{"formula": "B1 PbSe", "case": "substitutional Zn impurity at the Pb site (ZnPb), chemical potentials referenced to the elemental phases", "xc": "HSE06", "remark": "not checked against measurements", "formation energy (E_F = E_g/2) [eV]": 0.32, "thermodynamically stable charge state at E_F = E_VBM + E_g/2 [e]": 0.00, "E_f(q = 0, E_F = E_VBM) [eV]": 0.32}
{"formula": "WO₃", "sg": "P2₁/c, monoclinic", "case": "substitutional Er impurity at the W site (ErW), chemical potentials referenced to the elemental phases", "xc": "r2SCAN with HSE06 band edges", "remark": "the guest's 4f shell is frozen; not checked against measurements", "formation energy (E_F = E_g/2) [eV]": 2.26, "thermodynamically stable charge state at E_F = E_VBM + E_g/2 [e]": -3}
{"formula": "MgZnSe₂", "sg": "P4̄m2, tetragonal", "case": "substitutional Ca impurity at the Mg site (CaMg), ordered alloy, chemical potentials referenced to the elemental phases", "xc": "HSE06", "remark": "not checked against measurements", "formation energy (E_F = E_g/2) [eV]": -0.52, "thermodynamically stable charge state at E_F = E_VBM + E_g/2 [e]": 0.00, "E_f(q = 0, E_F = E_VBM) [eV]": -0.52}
{"formula": "Al₂SbAs", "sg": "P4̄m2, tetragonal", "case": "substitutional H impurity at the Sb site (HSb), ordered alloy, chemical potentials referenced to the elemental phases", "xc": "r2SCAN+rVV10 with HSE06 band edges", "remark": "not checked against measurements", "formation energy (E_F = E_g/2) [eV]": 2.26, "thermodynamically stable charge state at E_F = E_VBM + E_g/2 [e]": 0.00}
{"formula": "PbZrO3", "sg": "Pbam", "case": "Ag on Zr's site, with the pure elements as reservoirs", "xc": "rev-vdW-DF2 with HSE06 band edges", "remark": "not checked against measurements", "formation energy (E_F = E_g/2) [eV]": 9.19, "thermodynamically stable charge state at E_F = E_VBM + E_g/2 [e]": -3}
{"formula": "Dy2O3", "sg": "Ia-3", "case": "Sc on Dy's site, on the 8a site with 6 O neighbours at a mean 2.28 Å, with the pure elements as reservoirs", "xc": "HSE06", "remark": "a hybrid suits this metal reservoir poorly; the guest's 4f shell is frozen; not checked against measurements", "formation energy (E_F = E_g/2) [eV]": -0.21, "thermodynamically stable charge state at E_F = E_VBM + E_g/2 [e]": 0.00, "E_f(q = 0, E_F = E_VBM) [eV]": -0.21}
{"formula": "cubic CdTe", "case": "interstitial Pt atom (Ptᵢ), chemical potentials referenced to the elemental phases", "xc": "r2SCAN+rVV10 with HSE06 band edges", "remark": "a lower state may be missing; not checked against measurements", "formation energy (E_F = E_g/2) [eV]": 1.51, "thermodynamically stable charge state at E_F = E_VBM + E_g/2 [e]": 0.00}
{"formula": "Ga3AlP4", "sg": "P-43m", "case": "Pt on Ga's site, an ordered alloy, with the pure elements as reservoirs", "xc": "rev-vdW-DF2 with HSE06 band edges", "remark": "not checked against measurements", "formation energy (E_F = E_g/2) [eV]": 1.93, "thermodynamically stable charge state at E_F = E_VBM + E_g/2 [e]": -1}
{"formula": "cubic SrTiO₃", "case": "substitutional Co impurity at the Sr site (CoSr), chemical potentials referenced to the elemental phases", "xc": "HSE06", "remark": "a hybrid suits this metal reservoir poorly; not checked against measurements", "formation energy (E_F = E_g/2) [eV]": 4.75, "thermodynamically stable charge state at E_F = E_VBM + E_g/2 [e]": 0.00, "E_f(q = +2, E_F = E_VBM) [eV]": 3.37, "E_f(q = 0, E_F = E_VBM) [eV]": 4.75}
{"formula": "Aurivillius-phase SrBi₂Ta₂O₉", "sg": "Cmc2₁, orthorhombic", "case": "substitutional In impurity at the Ta site (InTa), chemical potentials referenced to the elemental phases", "xc": "rev-vdW-DF2 with HSE06 band edges", "remark": "not checked against measurements", "formation energy (E_F = E_g/2) [eV]": 6.74, "thermodynamically stable charge state at E_F = E_VBM + E_g/2 [e]": -2}
{"formula": "Al₇BN₈", "sg": "Cm, monoclinic", "case": "substitutional Ce impurity at the B site (CeB), ordered alloy, chemical potentials referenced to the elemental phases", "xc": "rev-vdW-DF2 with HSE06 band edges", "remark": "not converged with the cell's size; not checked against measurements", "formation energy (E_F = E_g/2) [eV]": -0.15, "thermodynamically stable charge state at E_F = E_VBM + E_g/2 [e]": 1}
{"formula": "InAl₃As₄", "sg": "P4̄3m, cubic", "case": "interstitial W atom (Wᵢ), ordered alloy, chemical potentials referenced to the elemental phases", "xc": "rev-vdW-DF2 with HSE06 band edges", "remark": "a lower state may be missing; not checked against measurements", "formation energy (E_F = E_g/2) [eV]": 4.65, "thermodynamically stable charge state at E_F = E_VBM + E_g/2 [e]": 0.00}
{"formula": "zinc-blende AlP", "sg": "F4̄3m, cubic", "case": "substitutional Se impurity at the P site (SeP), chemical potentials referenced to the elemental phases", "xc": "r2SCAN with HSE06 band edges", "remark": "not checked against measurements", "formation energy (E_F = E_g/2) [eV]": -0.45, "thermodynamically stable charge state at E_F = E_VBM + E_g/2 [e]": 1}
{"formula": "Ga₇AlAs₈", "sg": "F4̄3m, cubic", "case": "substitutional Se impurity at the As site (SeAs), site 16e of an ordered alloy, neighbours 1×Al and 3×Ga, ⟨d⟩ = 2.45 Å, all Δμ = 0 (elemental references)", "xc": "HSE06", "remark": "not checked against measurements", "formation energy (E_F = E_g/2) [eV]": -0.21, "thermodynamically stable charge state at E_F = E_VBM + E_g/2 [e]": 1, "E_f(q = +1, E_F = E_VBM) [eV]": -0.95}
{"formula": "MgZn3Se4", "sg": "P-43m", "case": "Ga on Mg's site, an ordered alloy, with the pure elements as reservoirs", "xc": "HSE06", "remark": "not checked against measurements", "formation energy (E_F = E_g/2) [eV]": 1.19, "thermodynamically stable charge state at E_F = E_VBM + E_g/2 [e]": 1, "E_f(q = +1, E_F = E_VBM) [eV]": -0.13}
{"formula": "ferroelectric LiNbO₃", "case": "substitutional Er impurity at the Li site (ErLi), chemical potentials referenced to the elemental phases", "xc": "r2SCAN with HSE06 band edges", "remark": "the guest's 4f shell is frozen; not checked against measurements", "formation energy (E_F = E_g/2) [eV]": -4.71, "thermodynamically stable charge state at E_F = E_VBM + E_g/2 [e]": 2}